DFT results

- orthorhombic TiCoSi$_4$ (0 1 0) [#38], 6.9-Å-thick slab: DFT-LDA work function 4.75 eV
- GeAs, ultrathin sheet: WC (remark: doubtful) mean electron mass 0.15 m_e